DFT results

Crystal  Symmetry  Theory  Elastic shear modulus [GPa]  Young modulus [GPa]
Co3PdO6  P2/m, #10  r2SCAN  97  255
ZnAlSbTe  Pmn2_1, #31  r2SCAN  28  72
HfTaB2  Amm2, #38  r2SCAN  197  467
Th2CN  P4/mmm  r2SCAN  88  224